Simulation summary

At the PET-MAD-S 1.6 (machine-learned potential) level, sudburyite (PdSb) (space group P63/mmc) shows an incompressibility of 92 GPa.
At the MACE-MPA-0 (machine-learned potential) level, Ni$_{2}$Pd$_{3}$La (space group P6/mmm) shows a heat of formation of -0.44 eV/atom.